Computed values

formula & space group & case & theory & remark & result & measured \\
\hline
Mn₂Pt₃Ni₃ & No. 8 & - & DFT-HSE06 & not the ground state & D(E) averaged from about 0.2 eV below to about 0.2 eV above EF 0.348 states/eV per atom; spin polarization near the Fermi level -14.98 %; max. atomic spin moment ms 4.056 μB & - \\
Fe₅Sn & No. 164 & -4.5% biaxial strain in the (0001) plane & DFT-PBEsol & - & D(E) averaged from about 0.2 eV below to about 0.2 eV above EF 0.747 states/eV per atom; spin polarization near the Fermi level -28.09 %; max. atomic spin moment ms 2.345 μB; mean in-plane normal stress in the tension-positive convention -18.70 GPa & - \\
Hf₅MoNi₄ & No. 123 & - & DFT-HSE06 & - & D(E) averaged from about 0.2 eV below to about 0.2 eV above EF 0.637 states/eV per atom & - \\
FeTe (iron monotelluride) & No. 225 & on the lattice of GaTe & TASK & - & D(E) averaged from about 0.2 eV below to about 0.2 eV above EF 2.083 states/eV per atom; ⟨vF⟩ 1.157 10⁵ m/s; spin polarization near the Fermi level -98.35 %; max. atomic spin moment ms 3.680 μB & unstrained FeTe (P4/nmm): ordered moment 2.3 μB (for Fe, approximate) \\
Ba2IrAu & R3m & +2.4% biaxial strain in the (0001) plane & DFT-PBEsol & doubtful: the average over energy may be far from the value at the Fermi level itself, and can even change the other way & D(E) averaged from about 0.2 eV below to about 0.2 eV above EF 0.671 states/eV per atom & - \\
InBNSb & P3m1 & - & DFT-r2SCAN & - & D(E) averaged from about 0.2 eV below to about 0.2 eV above EF 0.201 states/eV per atom & - \\
Mg₂ScAu₂Ga₂ & No. 166 & - & DFT-HSE06 & - & D(E) averaged from about 0.2 eV below to about 0.2 eV above EF 0.248 states/eV per atom & - \\
Pt₃AuZn₄ & No. 123 & +1.5% uniaxial strain along [100] & DFT-r2SCAN & - & D(E) averaged from about 0.2 eV below to about 0.2 eV above EF 0.227 states/eV per atom; strain energy per atom 1.353 meV atom⁻¹; uniaxial stress (tension positive) 2.074 GPa & - \\
Hg₂Cd₂S₃Se & No. 123 & - & BEEF-vdW & - & D(E) averaged from about 0.2 eV below to about 0.2 eV above EF 0.260 states/eV per atom & - \\
Sr2CoAl & R3m & - & DFT-PBEsol & - & D(E) averaged from about 0.2 eV below to about 0.2 eV above EF 0.861 states/eV per atom; ⟨vF⟩ 2.915 10⁵ m/s; Voigt–Reuss–Hill shear modulus 7.53 GPa; Young's modulus E in the Hill approximation 20.51 GPa; elastic stiffness constant C11 50.93 GPa; elastic stiffness constant C12 33.69 GPa & - \\
Rh₂Cu₃Pt₃ & No. 21 & - & HISS & - & D(E) averaged from about 0.2 eV below to about 0.2 eV above EF 0.600 states/eV per atom & - \\
Ru₄Ni & No. 87 & - & DFT-r2SCAN & - & D(E) averaged from about 0.2 eV below to about 0.2 eV above EF 0.935 states/eV per atom & - \\
NdAgIn₃ & No. 107 & - & PBEsol+U & - & D(E) averaged from about 0.2 eV below to about 0.2 eV above EF 0.513 states/eV per atom; spin polarization near the Fermi level 49.35 %; max. atomic spin moment ms 3.085 μB & - \\
FeSe & P63/mmc & - & DFT-HSE06 & not the ground state & D(E) averaged from about 0.2 eV below to about 0.2 eV above EF 0.290 states/eV per atom; spin polarization near the Fermi level 13.26 %; max. atomic spin moment ms 3.240 μB & - \\
W₈Pt & No. 139 & at 4 GPa & DFT-r2SCAN & - & D(E) averaged from about 0.2 eV below to about 0.2 eV above EF 0.732 states/eV per atom & - \\
Sr2Ag2MnO2Se2 & I4/mmm & - & DFT (LDA) & - & D(E) averaged from about 0.2 eV below to about 0.2 eV above EF 0.292 states/eV per atom; spin polarization near the Fermi level -66.73 %; max. atomic spin moment ms 3.873 μB & - \\